Computed values

Task: estimate the rev-vdW-DF2 result for NO adsorbed at Ru(0001) with 1.9 nm⁻² of pre-adsorbed chd (1.59 nm² cell, chd: 1,3-cyclohexadiene).
Answer: Bader net charge Q_ads -0.79 e, work function change upon adsorption, ΔΦ 0.18 eV and wavenumber of the stiffest harmonic adsorbate mode 1308 cm^-1

Q: What does r2SCAN+rVV10 give for CoCp(CO)2 adsorbed on fluorinated rutile SnO2(110), with 4.7 terminal F and 4.7 bridging F per nm² (coverage 0.78 per nm², intact) (remark: the gap nearly closes, so it's sensitive to the cell and method)?
A: The sum of the net atomic Bader charges over the adsorbate is 0.94 e, the vacuum level shift upon adsorption is -3.21 eV and the adsorbate magnetic moment, Hirshfeld spin analysis, magnitude is 0.92 μB.

Task: estimate the rev-vdW-DF2 result for CH3CH2CH2 on Al-terminated Ni2Al3(10-11).
Answer: Bader net charge Q_ads -0.76 e, ΔΦ_ads at an area of 1.21 nm² per adsorbate -0.04 eV and wavenumber of the stiffest harmonic adsorbate mode 3000 cm^-1

Task: estimate the rev-vdW-DF2 result for a Nb(CH3)3Cl2 adsorbate on Si-terminated NbSi2(10-12) bearing 7.8 Cl atoms nm⁻² (1.53 nm² cell) (remark: the surface itself rearranges; an adsorbed state may be short-lived; the layer has a lower arrangement that the search missed).
Answer: Bader net charge Q_ads 0.01 e, work function change upon adsorption, ΔΦ -0.09 eV and wavenumber of the stiffest harmonic adsorbate mode 3045 cm^-1

Task: estimate the rev-vdW-DF2 result for Si2H6 adsorbed on Ni-terminated δ-Ni2Si(100) (axes b < a < c) precovered with 13.4 Si per nm² (1.05 nm² cell).
Answer: Bader net charge Q_ads -0.03 e, work function change upon adsorption, ΔΦ -0.12 eV and wavenumber of the stiffest harmonic adsorbate mode 2159 cm^-1

Q: What does rev-vdW-DF2 give for adsorbed cyclo[C(CH3)CHCCHCH] on Al-terminated ZrAl3(110) in the D0₂₃ structure?
A: The Bader net charge Q_ads is -1.48 e, the ΔΦ_ads at an area of 1.47 nm² per adsorbate is 0.03 eV and the wavenumber of the stiffest harmonic adsorbate mode is 3110 cm^-1.

Task: estimate the rev-vdW-DF2 result for CNH2 on Al-terminated NiAl(100).
Answer: Bader net charge Q_ads -2.04 e, ΔΦ_ads at an area of 1.0 nm² per adsorbate -0.50 eV and wavenumber of the stiffest harmonic adsorbate mode 3348 cm^-1

Task: estimate the rev-vdW-DF2 result for HCl on Cl-precovered (8.2 Cl/nm²) Ru/Si-terminated CsCl-type RuSi(110) (0.97 nm² cell) (remark: the surface itself rearranges; the layer has a lower arrangement that the search missed; the search may have missed a lower arrangement of the layer).
Answer: Bader net charge Q_ads -0.02 e, work function change upon adsorption, ΔΦ 0.35 eV and wavenumber of the stiffest harmonic adsorbate mode 2652 cm^-1

Q: What does r2SCAN+rVV10 give for hydroxylated wurtzite ZnO(0001) (5.6 bridging OH per nm²) with adsorbed CHF3 (coverage 0.92 per nm², intact) (remark: the slab has an unscreened polarization field; a bond of the surface opens)?
A: The sum of the net atomic Bader charges over the adsorbate is -0.06 e and the vacuum level shift upon adsorption is 0.53 eV.

Task: estimate the rev-vdW-DF2 result for Rh(PF3)2 adsorbed on Rh(100) (remark: a ligand is bound by another atom than usual).
Answer: Bader net charge Q_ads -0.01 e, ΔΦ_ads at an area of 1.16 nm² per adsorbate 0.32 eV and wavenumber of the stiffest harmonic adsorbate mode 795 cm^-1

Q: What does rev-vdW-DF2 give for SiHI2 adsorbed on Si-terminated C54-TiSi2(111) precovered with 3.9 (Cp) per nm² (1.82 nm² cell) (remark: the layer rearranges into a higher form than its reference, and a lower one may exist; an adsorbed state may be short-lived; the layer has a lower arrangement that the search missed)?
A: The Bader net charge Q_ads is -0.25 e, the work function change upon adsorption, ΔΦ is 0.19 eV and the wavenumber of the stiffest harmonic adsorbate mode is 2099 cm^-1.

Q: What does r2SCAN+rVV10 give for acetylacetone (enol) adsorbed on zinc-blende ZnS(110), with one H2S for each top Zn, a third of them split into SH and H (coverage 0.82 per nm², intact)?
A: The sum of the net atomic Bader charges over the adsorbate is 0.01 e and the vacuum level shift upon adsorption is -0.85 eV.

Task: estimate the rev-vdW-DF2 result for NH2 adsorbed on Ir(111) precovered with 6.8 CN per nm² (1.03 nm² cell) (remark: the search may have missed a lower arrangement of the layer).
Answer: Bader net charge Q_ads -0.05 e, work function change upon adsorption, ΔΦ -0.27 eV and wavenumber of the stiffest harmonic adsorbate mode 3251 cm^-1

Task: estimate the rev-vdW-DF2 result for Ru(CH3)Cl3/RuAl(110) with mixed Al/Ru termination.
Answer: Bader net charge Q_ads -1.42 e, ΔΦ_ads at an area of 1.01 nm² per adsorbate 0.19 eV and wavenumber of the stiffest harmonic adsorbate mode 3010 cm^-1

Task: estimate the rev-vdW-DF2 result for a single I atom bound to the Si-terminated tetragonal MoSi2(112) slab already carrying 8.1 Cl adatoms per nm² (1.24 nm² cell) (remark: the surface itself rearranges; the layer rearranges into a higher form than its reference, and a lower one may exist; the layer has a lower arrangement that the search missed; may include a further rebuilding of the surface).
Answer: Bader net charge Q_ads -0.37 e, work function change upon adsorption, ΔΦ -0.15 eV and wavenumber of the stiffest harmonic adsorbate mode 136 cm^-1

Q: What does rev-vdW-DF2 give for H2O adsorbed on Mo(110) with a precoverage of 1.7 C6H6 nm⁻² (1.75 nm² cell)?
A: The Bader net charge Q_ads is -0.08 e, the work function change upon adsorption, ΔΦ is -0.02 eV and the wavenumber of the stiffest harmonic adsorbate mode is 3432 cm^-1.